{"compound": "gaseous Hf(OiPr)", "system": "name: isopropoxohafnium", "method": "ωB97M-V//ωB97X-D3(BJ)", "remark": "spin-contaminated", "cation energy change on optimisation from the neutral molecule's geometry [eV]": -0.21}
{"compound": "gaseous FeBr2(CO)4", "system": "name: dibromotetracarbonyliron", "method": "ωB97M-V//ωB97X-D3(BJ)", "cation energy change on optimisation from the neutral molecule's geometry [eV]": -0.43, "ΔE for anion relaxation from the neutral equilibrium structure [eV]": -0.66}
{"compound": "gaseous ZrCl4(NH3)", "system": "name: amminetetrachlorozirconium", "method": "ωB97M-V//ωB97X-D3(BJ)", "cation energy change on optimisation from the neutral molecule's geometry [eV]": -1.13, "ΔE for anion relaxation from the neutral equilibrium structure [eV]": -0.51}
{"compound": "gaseous TiF2Cl2", "system": "name: dichlorodifluorotitanium", "method": "ωB97M-V//ωB97X-D3(BJ)", "cation energy change on optimisation from the neutral molecule's geometry [eV]": -0.66, "ΔE for anion relaxation from the neutral equilibrium structure [eV]": -0.73}
{"compound": "gaseous SiCpH3", "system": "name: (cyclopentadienyl)silane", "method": "ωB97M-V//ωB97X-D3(BJ)", "cation energy change on optimisation from the neutral molecule's geometry [eV]": -0.31}
{"compound": "gaseous SiFBr2I", "system": "name: dibromofluoroiodosilane", "method": "ωB97M-V//ωB97X-D3(BJ)", "cation energy change on optimisation from the neutral molecule's geometry [eV]": -0.36}
{"compound": "gaseous C2F5CH=CH2", "system": "name: 3,3,4,4,4-pentafluoro-1-butene", "method": "ωB97M-V//ωB97X-D3(BJ)", "cation energy change on optimisation from the neutral molecule's geometry [eV]": -0.34}
{"compound": "gaseous NiCl2(NHMe2)", "system": "name: dichloro(dimethylamine)nickel", "method": "ωB97M-V//ωB97X-D3(BJ)", "remark": "a ground state's spin is unsure; spin-contaminated", "energy change of the cation on relaxation from the neutral geometry (cation consists of weakly bound fragments) [eV]": -0.39}
{"compound": "gaseous Sb(vinyl)3", "system": "name: trivinylantimony", "method": "ωB97M-V//ωB97X-D3(BJ)", "cation energy change on optimisation from the neutral molecule's geometry (cation isomerises) [eV]": -1.88}
{"compound": "gaseous GeH(NH2)3", "system": "name: triaminogermane", "method": "ωB97M-V//ωB97X-D3(BJ)", "cation energy change on optimisation from the neutral molecule's geometry [eV]": -0.62}
{"compound": "gaseous SiMe2(NHMe)", "system": "name: dimethyl(methylamido)silicon", "method": "ωB97M-V//ωB97X-D3(BJ)", "cation energy change on optimisation from the neutral molecule's geometry [eV]": -1.14, "ΔE for anion relaxation from the neutral equilibrium structure [eV]": -0.61}
{"compound": "gaseous CoCl2Br", "system": "name: bromodichlorocobalt", "method": "ωB97M-V//ωB97X-D3(BJ)", "cation energy change on optimisation from the neutral molecule's geometry (cation isomerises) [eV]": -0.80}
{"compound": "gaseous Ge(iPr)Cl3", "system": "name: trichloro(isopropyl)germane", "method": "ωB97M-V//ωB97X-D3(BJ)", "cation energy change on optimisation from the neutral molecule's geometry [eV]": -0.85}
{"compound": "gaseous GeCl3(OAc)", "system": "name: (acetato)trichlorogermane", "method": "ωB97M-V//ωB97X-D3(BJ)", "cation energy change on optimisation from the neutral molecule's geometry [eV]": -0.71, "ΔE for anion relaxation from the neutral equilibrium structure [eV]": -1.59}
{"compound": "gaseous HfF3(NH3)", "system": "name: amminetrifluorohafnium", "method": "ωB97M-V//ωB97X-D3(BJ)", "cation energy change on optimisation from the neutral molecule's geometry [eV]": -1.13, "ΔE for anion relaxation from the neutral equilibrium structure [eV]": -0.15}
{"compound": "gaseous CoI3", "system": "name: cobalt triiodide", "method": "ωB97M-V//ωB97X-D3(BJ)", "cation energy change on optimisation from the neutral molecule's geometry (cation isomerises) [eV]": -0.71}
{"compound": "gaseous SeO", "system": "name: selenium monoxide", "method": "ωB97M-V//ωB97X-D3(BJ)", "cation energy change on optimisation from the neutral molecule's geometry [eV]": -0.12, "ΔE for anion relaxation from the neutral equilibrium structure [eV]": -0.13}
{"compound": "gaseous PdCp(NH2)", "system": "name: amido(cyclopentadienyl)palladium", "method": "ωB97M-V//ωB97X-D3(BJ)", "cation energy change on optimisation from the neutral molecule's geometry [eV]": -0.43, "anion relaxation energy, E(rearranged minimum) − E(neutral geometry) [eV]": -0.56}